crystal & space group & case & functional & remark & result \\
\hline
Ru₃Co₃Lu₂B₄ & Cmmm & - & PBEsol & doubtful: the cell and its end members may not have kept one structure & E_mix (ref. LuCo₃B₂ and LuRu₃B₂, both P6/mmm) 41.56 meV atom⁻¹ \\
TaNbCN & Pmm2 & neutral O interstitial, 32-atom cell, from the pure elements & r2SCAN+D3(BJ) & doubtful: it includes the strain energy of another functional's geometry & defect formation enthalpy ΔHf -0.54 eV \\
ZrHfSnBaO₆ & Fmm2 & - & MACE-MPA-0+D3(BJ) (machine-learned potential) & - & ΔHf -3.11 eV/atom \\
Hf3Zr3N8 & R-3m & - & PET-OMat-S (machine-learned potential) & - & volume per atom 13.5 A^3/atom \\